Calculated properties

HSE run on KNaSmNbO₅ (space group P4/nmm) (remark: 4f levels left out) finished: computed least direct gap = 4.97 eV
r²SCAN run on MoBeP (space group Pnma) finished: density = 6.37 g/cm³, energy above competing phases = 157 meV/atom, cohesive energy = 4.63 eV/atom, states at Fermi level = 0.32 per eV per atom
r²SCAN run on TmTaRu2 (space group Fm-3m) (remark: 4f levels left out) finished: computed band gap = 0.00 eV
r²SCAN run on LiNi3Ga2O8 (space group R-3m) finished: largest atomic moment = 0.86 μB, magnetisation = 0.26 T, lead of parallel spins over the best other order = 4 meV per magnetic atom
r²SCAN run on GdNiC2 (space group Amm2) finished: density = 8.02 g/cm³, energy above competing phases = -79 meV/atom, cohesive energy = 6.36 eV/atom, states at Fermi level = 0.25 per eV per atom
r²SCAN+rVV10 run on Ti₂Be₂CN₂ (space group R3̄m) finished: computed band gap = 0.00 eV
r²SCAN+U run on K₂CuNiF₆ (space group I4/mmm) finished: computed least direct gap = 1.27 eV
r²SCAN run on TaWNi₃Ir₃ (space group P6̄m2) finished: magnetic moment = 0.10 μB per atom
r²SCAN+rVV10 run on TlErS₂ (space group R3̄m) finished: formation energy = -1.74 eV per atom
GGA-PBE run on DyRuB₄ (space group Cmmm) (remark: 4f moments left out) finished: magnetic moment = 0.00 μB per atom
HSE run on hexagonal Y2O2S (space group P-3m1) finished: computed least direct gap = 4.39 eV
r²SCAN+U run on yttrium orthoferrite (space group R3c) finished: computed least direct gap = 3.00 eV; vs experiment: YFeO3 (Pnma): band gap 2.58 eV
HSE06+D3 run on CuAuS (space group Cmme) finished: computed least direct gap = 1.52 eV, density = 9.32 g/cm³, energy above competing phases = 90 meV/atom
r²SCAN run on Rh2NiSn (space group Fm-3m), no spin finished: density = 11.05 g/cm³, cohesive energy = 4.93 eV/atom, states at Fermi level = 2.02 per eV per atom
r²SCAN run on LiIn₃As₂Se₂ (space group P4̄m2) finished: density = 5.00 g/cm³, energy above competing phases = 7 meV/atom, cohesive energy = 3.16 eV/atom
GGA-PBE run on D03 TbMg₃ finished: bulk modulus = 41 GPa